## LaCdInGaAl4 in P4mm
DFT-LDA results
remark: doubtful: it includes the strain energy of another functional's geometry
energy of mixing ΔE_mix (reference states: LaCdGa2Al4 and LaCdIn2Al4, both in space group P4/mmm): 3.319 meV atom⁻¹